Simulation summary

compound  symmetry  system  theory  result
orthorhombic MoIrSi  Pnma, No. 62  Vac_Ir⁰, supercell of 24 atoms  HSE12s  DOS within ~0.4 eV of E_F 0.496 states/eV per atom
hexagonal Sc6CuTe2  P-62m, No. 189  Cu_Te⁰, 27-atom host supercell, chemical potentials taken from the elemental phases  DFT-r2SCAN  defect formation energy 3.18 eV